iridium monosilicide (Pnma), Inᵢ migration, axes b < a < c by r²SCAN -> Bader charge of In in the lowest-energy configuration 0.88 e, magnetic moment of In in the lowest-energy state 0 μB, ground-state relaxation volume 27.0 Å^3, shortest In-Si distance in the lowest-energy state 2.64 angstrom, shortest In-Ir distance in the lowest-energy state 2.65 angstrom
iridium (Fm-3m), (111) cleavage with In replacing Ir atoms at the fracture plane, 3.91 In per nm² or 1 per 4 primitive cells of the plane, neutral cell, cut between atomic planes 2.22 Å apart, with In on the relaxed surface after cleaving by r²SCAN -> net Bader charge of indium 0.81 e, minimum In-Ir distance 2.807 angstrom, z(In) − z(topmost host atom) 0.70 angstrom